- RhCuAl2 [#67]: r2SCAN theoretical bandgap energy 0.00 eV
- TiNbNi2Zn2 [#164]: PET-OMat-S (machine-learned potential) bulk elastic modulus 149 GPa
- SrVCoP2 [#119]: PBEsol ΔH_f -0.89 eV per atom
- Tl3Cu3Ta2S8 [#1], As_S (site 1 of 4), 1 of 16 replaced: r2SCAN substitution energy 2.11 eV
- SrAu11Cu [#2], neutral H_i, 26-atom simulation cell: r2SCAN+D3(BJ)-ATM electronic density of states near the Fermi level (within about 0.4 eV) 0.247 states/eV per atom
- SrAgP [#194], Ca_Sr, 1 of 18 replaced: r2SCAN+SOC substitution energy 0.21 eV
- GaAl7N8 [Amm2], neutral Al vacancy (site 1 of 5), 48-atom cell, from the pure elements: PBEsol formation enthalpy 8.05 eV
- HfTaSn2S8 [#12]: HSE06+D3(BJ) electronic density of states near the Fermi level (within about 0.4 eV) 0.157 states/eV per atom
- La2Ni2Ga(100) slab [#127], film thickness 3.6 Å: mBEEF (remark: doubtful: it includes the strain energy of another functional's geometry) E_surf 0.93 J m⁻²
- Ag3PS4 [Pmn21], Sb substituting for S (site 2 of 3), 1 in 16: r2SCAN lattice parameter a 7.699 Å, b lattice parameter 6.795 Å, c-axis lattice parameter 6.650 Å, mean nearest-neighbor distance d_NN of the dopant site 2.524 Å, lattice volume change on a per-atom basis 1.420 %
- CuAl2-type AgIn2, Ta_In, 1 of 16 replaced: v2-sregTM electronic density of states near the Fermi level (within about 0.4 eV) 0.462 states/eV per atom
- YHfCu10 [#47], neutral Hf_Cu (site 3 of 5), 24-atom supercell, referenced to the pure elements: MACE-MPA-0 (machine-learned potential) formation enthalpy 0.85 eV